{"compound": "As8Bi3Ni9", "space_group": "R-3m, rhombohedral", "method": "r2SCAN meta-GGA", "density [g/cm³]": 8.83, "energy above competing phases [meV/atom]": 44, "cohesive energy [eV/atom]": 3.80, "states at Fermi level [per eV per atom]": 0.49}
{"compound": "SiO2: α-quartz with 1 Ge and 3 O added, and 1 Si removed, structure 4f8055", "method": "Our DFT code (PBEsol)", "energy from the start [eV]": -0.16}
{"compound": "Si: silicon with 2 Sb added and 1 Si removed, in charge state +1, structure 110f7d", "method": "r2SCAN meta-GGA", "energy from the start [eV]": 0.07}
{"compound": "AgHPd", "space_group": "P4/mmm, tetragonal", "method": "r2SCAN meta-GGA", "net magnetic moment [μB per atom]": 0.00}
{"compound": "−1% strained HO-Si-CH2-Si-H dimer structure", "method": "DFT (PBE)", "strain and crowding energy [eV per dimer]": 0.13, "ionisation energy [eV]": 4.79}
{"compound": "Ba5O10Ta2", "space_group": "C2/m, monoclinic", "method": "r2SCAN meta-GGA", "volume [Å³ per atom]": 18.5}
{"compound": "Be", "space_group": "P63/mmc", "system": "(10-11) surface", "method": "r2SCAN meta-GGA", "work function [eV]": 5.08, "measured": "Be (P63/mmc): work function 5.08 eV"}
{"compound": "Cl2Pb2S", "space_group": "P-3m1, trigonal", "method": "r²SCAN+rVV10", "net magnetic moment [μB per atom]": 0.00}
{"compound": "Ba3F2Se2", "space_group": "I2_13, cubic", "method": "r²SCAN+rVV10", "net magnetic moment [μB per atom]": 0.00}
{"compound": "KNaO", "space_group": "P4/nmm, tetragonal", "system": "ion: Na, by: vacancy", "method": "the learned potential PET-MAD (on structures that it relaxed and DFT didn't)", "migration barrier for Na by vacancies, by a learned potential [eV]": 0.40, "migration barrier for Na by vacancies in all three directions, by a learned potential [eV]": 2.12}
{"compound": "BW3(131) slab", "space_group": "Cmcm, orthorhombic", "method": "r2SCAN meta-GGA", "surface energy [J/m²]": 3.38}
{"compound": "CN|Si5|Br at +2% strain with 20×10¹² electrons per cm²", "method": "VASP (PBE, rigid bands)", "gate voltage [V]": -1.76, "capacitance-equivalent thickness [nm]": 1.85}
{"compound": "CsAc2Te3", "space_group": "P-3m1", "system": "(0001) surface, another cut", "method": "r2SCAN meta-GGA", "surface energy [J/m²]": 0.46}
{"compound": "defect chalcopyrite CdGa2Se4", "method": "HSE06+D3", "calculated least direct gap [eV]": 2.50, "density [g/cm³]": 5.45, "energy above competing phases [meV/atom]": -17, "measured": "smallest direct gap 2.43 eV (optical absorption), density 5.32 g/cm³ (defect chalcopyrite)"}
{"compound": "CuAu-ordered GaAs0.5P0.5", "method": "r²SCAN+rVV10", "formation energy [eV per atom]": -0.47}
{"compound": "Ti5Al2C4", "space_group": "R-3m", "method": "r2SCAN meta-GGA", "formation energy [eV per atom]": -0.80}
{"compound": "AsCsRh2Sb", "space_group": "I4mm, tetragonal", "method": "DFT (PBE)", "net magnetic moment [μB per atom]": 0.00}
{"compound": "RaBa3O4", "space_group": "Pm-3m", "method": "r2SCAN meta-GGA", "net magnetic moment [μB per atom]": 0.00}
{"compound": "Al2Au2Ba3", "space_group": "Immm, orthorhombic", "method": "r2SCAN meta-GGA", "formation energy [eV per atom]": -0.53}
{"compound": "Cl–Si(O)–Si–Br dimer configuration at strain ε = −0.45%", "method": "VASP (PBE, initial state)", "Si 2p shift of the right atom [eV]": 0.48}
{"compound": "GaAs with 50% GaSb, doped with 10^20.3 cm⁻³ Cd, grown at 500 °C with anion share 0.8", "method": "Our DFT code (r²SCAN)", "log10 of the holes per cm³": 20.30, "log10 of the solubility per cm³": 19.71, "supersaturation [eV]": 0.251}
{"compound": "1T-Cl2V", "method": "r²SCAN+rVV10", "net magnetic moment [μB per atom]": 0.00}
{"compound": "KH3F4", "space_group": "R3", "method": "r2SCAN meta-GGA", "net magnetic moment [μB per atom]": 0.00}
{"compound": "AuI4KO12", "space_group": "P-1, triclinic", "method": "r2SCAN meta-GGA", "net magnetic moment [μB per atom]": 0.00}
{"compound": "C3CaK4N6", "space_group": "Im-3m, cubic", "method": "r²SCAN+U ΔSCF, scaled to measurement", "energy of Eu²⁺'s lowest 4f-5d absorption [eV]": 2.83, "energy of Eu²⁺'s 5d-4f emission [eV]": 2.56}
{"compound": "AgTe", "space_group": "Fm-3m", "system": "(100) surface", "method": "r2SCAN meta-GGA", "surface energy [J/m²]": 0.27}
{"compound": "AsBi", "space_group": "R3m, rhombohedral", "method": "r²SCAN+rVV10", "volume [Å³ per atom]": 27.8}
{"compound": "O6SbScSr2", "space_group": "C2/m, monoclinic", "method": "PBEsol, of the electrons alone", "refractive index": 2.070, "birefringence": 0.016}
{"compound": "perovskite BaS3Zr", "space_group": "Pnma, orthorhombic", "method": "the study of doping limits (r²SCAN+rVV10, against HSE06's band edges)", "p-type doping limit above the valence-band top [eV]": 0.36, "n-type doping limit below the conduction-band bottom [eV]": -0.98}
{"compound": "ilmenite NaSbO3", "space_group": "R-3", "system": "face: (0 0 1)", "method": "r2SCAN meta-GGA", "share of the equilibrium shape on {001} [%]": 46}
{"compound": "SiGe grown at 750 °C with 37% Ge and Ga doping of 10^19.4 cm⁻³", "method": "Our DFT code (r²SCAN)", "remark": "in holes, at the solubility limit", "log10 of the doping limit per cm³": 20.39}
{"compound": "CuGaO2 doped to 10^18.5 cm⁻³ with zinc and prepared at a growth temperature of 900 °C, a copper share of 1 and an anion share of 1", "method": "VASP (PBEsol with hybrid band edges)", "log10 of the compensating charge per cm³": 19.77}